{"formula": "surface reaction C5H5* → cyclo[CCHCHCHCH]* + H* over Rh(100)", "xc": "r2SCAN+rVV10//rev-vdW-DF2", "remark": "the same calculation in rev-vdW-DF2 missed its lab check", "ETS − EIS, with the adsorbed reactant as initial state [eV]": 1.30}
{"formula": "dissociation of adsorbed CH3CH(CH3)OH into adsorbed CH3CH(CH3)O and H on PF3-precovered Ru(0001) (2.9 PF3 per nm²)", "case": "A = 1.02 nm²", "xc": "r2SCAN+rVV10//rev-vdW-DF2", "remark": "the same calculation in rev-vdW-DF2 missed its lab check on clean surfaces' barriers", "ETS − EIS, with the adsorbed reactant as initial state [eV]": 0.83, "TS energy shift, covered minus clean surface, gas-referenced [eV]": -0.05}
{"formula": "reaction Ir(EtCp)(cod)* → Ir(cyclo[C(CHCH3)CHCHCHCH])(cod)* + H* on Ir(111) precovered with 3.7 CO per nm²", "case": "1.61 nm² cell, cod: 1,5-cyclooctadiene", "xc": "r2SCAN+rVV10//rev-vdW-DF2", "remark": "the same calculation in rev-vdW-DF2 missed its lab check on clean surfaces' barriers", "ETS − EIS, with the adsorbed reactant as initial state [eV]": 0.59}
{"formula": "dissociation of adsorbed HCOOH into adsorbed CHOH and O on CO-precovered Mo(321) (9.0 CO per nm²)", "case": "A = 1.11 nm²", "xc": "rev-vdW-DF2", "remark": "this method missed its lab check on clean surfaces' barriers; the surface itself rearranges; the layer has a lower arrangement that the search missed; the barrier may be too high, as the path starts above the reactants' lowest state; the layer rearranges into a higher form than its reference, and a lower one may exist; the search may have missed a lower arrangement of the layer", "ETS − EIS, with the adsorbed reactant as initial state [eV]": 0.59}
{"formula": "decomposition of SiHCl3* to SiCl3* + H* over silicon-terminated tetragonal MoSi2(112) with preadsorbed fluorine (16.9 atoms/nm²)", "case": "A = 1.24 nm²", "xc": "r2SCAN+rVV10//rev-vdW-DF2", "remark": "the same calculation in rev-vdW-DF2 missed its lab check on clean surfaces' barriers; the surface itself rearranges; the layer has a lower arrangement that the search missed; the layer rearranges into a higher form than its reference, and a lower one may exist; may include a further rebuilding of the surface; further bonds break past the saddle", "ETS − EIS, with the adsorbed reactant as initial state [eV]": 3.71}
{"formula": "the reaction Ni(iPr-dad)2* → Ni(CH3CH(CH3)NCHCHNC(CH3)CH3)(iPr-dad)* + H* on Al/Ni-terminated NiAl(110) precovered with 21.9 Ni per nm²", "case": "1.64 nm² cell, iPr-dad: 1,4-diisopropyl-1,4-diazabutadiene", "xc": "RPBE//rev-vdW-DF2", "remark": "the reactant is unbound in this method, so this means little", "ETS − EIS, with the adsorbed reactant as initial state [eV]": 0.91}
{"formula": "RuH2(PF3)4* dissociation to RuH2(PF3)3* and PF3* on Al-precovered, Al-terminated RuAl(100) (14.9 added atoms/nm²)", "case": "A = 1.61 nm²", "xc": "optB88-vdW//rev-vdW-DF2", "remark": "the same calculation in rev-vdW-DF2 missed its lab check on clean surfaces' barriers; the layer is metastable", "ETS − EIS, with the adsorbed reactant as initial state [eV]": 0.64, "apparent activation energy relative to the gas-phase reactant [eV]": -0.20}
{"formula": "reaction Ni(CH2CHCH2)(Cp)* → Ni(CH2CHCH)(Cp)* + H* on Ni/Si-terminated NiSi(111) precovered with 7.8 Ni per nm²", "case": "A = 1.16 nm²", "xc": "rev-vdW-DF2", "remark": "this method missed its lab check on clean surfaces' barriers; an adsorbed state may be short-lived; the barrier may be far too high, as the path may not begin at the reactant's lowest pose", "ETS − EIS, with the adsorbed reactant as initial state [eV]": 0.95}